Computed values

PBEsol+DMFT gives hexagonal Au₃Pd₂In [P-6m2] (keeping the Au₃Ag₂In lattice) a largest screened d-shell local moment in the paramagnetic phase of 0.012 Bohr magnetons, a max. d-shell μ_inst of 0.635 Bohr magnetons and a quasi-particle mass in units of the bare band mass of 1.016.
DFT (PBEsol) predicts that tetragonal Zr₂NbAg [P4/mmm] has a cell volume per atom of 19.5 Å^3/atom.
DFT (PBEsol) predicts that orthorhombic TiPt₄Al [Cmmm] (under biaxial strain of +2% in the (001) plane) has a cell volume per atom of 15.0 Å^3/atom.
evGW0@PBEsol gives monoclinic CsLiTeBr₄Cl₂ [C2] a computed band gap Eg of 4.60 eV.
r2SCAN meta-GGA gives beta-SrBr2 [Fm-3m] a highest Γ-point phonon frequency of the simulation cell of 136.6 cm^-1.
SevenNet-l3i5 (machine-learned potential) predicts that tetragonal Ba₄AsBiO [I4mm] has a cell volume per atom of 37.4 Å^3/atom.
r²SCAN+D3(BJ) predicts that tetragonal K₂ZnO₂ [I4/mmm] has a computed smallest direct gap of 2.464 eV.
DFT (PBEsol) predicts that tetragonal ordered Mg₀.₂Zn₀.₈Se [I-4m2] has a cell volume per atom of 23.1 Å^3/atom.
DFT (PBEsol) predicts that rhombohedral AgTlSe₂ [R-3m] (under biaxial strain of +2.4% in the (11-20) plane) has an a-axis lattice constant of 4.061 Å, a c of 19.86 Å, a density ρ of 8.471 g/cm3, a mean distance to the closest neighbouring atom of 2.761 Å, a shortest Se–X distance (X in the first shell) of 2.695 Å and a first-shell Se bond distance (max.) of 2.982 Å.
r²SCAN+SOC gives SrPdAg4 [F-43m] a cell volume per atom of 20.1 Å^3/atom.
PET-OMat-S (machine-learned potential) gives tetragonal magnesium boron nitride [P4/mmm] (under biaxial strain of -1.5% in the (001) plane) (remark: without LO-TO splitting) a highest phonon wavenumber at q = 0 (without LO–TO splitting) of 1728 cm^-1.
DFT-LDA predicts that monoclinic Ge₆SeS₅ [Cm] (remark: doubtful: it includes the strain energy of another functional's geometry) has a formation energy of -0.32 eV/atom.
HSE06 hybrid DFT gives rhombohedral ordered Ga₀.₈Al₀.₂P₀.₂As₀.₈ [R3m] (under biaxial strain of -0.75% in the (0001) plane) a strain perpendicular to the (0001) plane of 0.337 %.
PBEsol+DMFT predicts that SrCo2Pb2 [I4/mmm] has a largest screened d-shell local moment in the paramagnetic phase of 0.407 Bohr magnetons, a max. d-shell μ_inst of 1.483 Bohr magnetons and a quasi-particle mass in units of the bare band mass of 1.662.
DFT (PBEsol) gives trigonal Mg₂ZnAs₂ [P3m1] (under biaxial strain of -1.5% in the (0001) plane) (remark: without LO-TO splitting) a highest phonon wavenumber at q = 0 (without LO–TO splitting) of 310 cm^-1.
HSE06 hybrid DFT predicts that tetragonal Hf₂PtH₂ [I4/mmm] has an incompressibility of 168 GPa.